r²SCAN predicts that orthorhombic VMn2Pd3 [Amm2] has a mean atomic volume of 15 Å^3/atom. r²SCAN gives trigonal FeCoNi2Al2 [P-3m1] a bulk elastic modulus of 174 GPa. r²SCAN+DMFT at 600 K with a fixed double counting gives orthorhombic FeRu2P3 [Pnma] (double counting: fixed, bands: r2scan, kelvin: 600) a relative DMFT spectral weight of the magnetic ions at the poorer gap edge (taken as 0 for no gap or a gap set by a wide band) of 0.00 %. r²SCAN predicts that Mg3IrO6 [P-31c] has a formation energy of -2.0 eV/atom. r²SCAN+rVV10 gives Y2Zn2Se5 [C2221] a formation energy of -1.5 eV/atom. r²SCAN+U gives tetragonal FeMoO4 [P-421m] a modulus of rigidity (G) of 100 GPa and a modulus of elasticity of 260 GPa. r²SCAN+rVV10 gives monoclinic SnSi2O5 [C2] a density of 3.89 g/cc, a signed distance to the hull of all other phases (positive above) of 24 meV atom⁻¹ and a cohesive energy (E_coh) of 6.05 eV/atom. r²SCAN predicts that monoclinic Hf3N [P21/m] has a density of 13.17 g/cc, a cohesive energy (E_coh) of 6.98 eV/atom and a DOS at EF of 0.431 per eV per atom. r²SCAN+rVV10 gives hexagonal K7Nb4Se12 [P-62m] a mean atomic volume of 29 Å^3/atom. r²SCAN gives monoclinic Ni2Pd4Cu3 [C2/m] a formation energy of 0.0 eV/atom. r²SCAN gives the (0001) surface of Cs3Au3Bi2 [R-3m] a surface energy γ of 0.1 J/m^2. r²SCAN predicts that monoclinic In7Si [P21/m] has a calculated bandgap energy of 0.0 eV.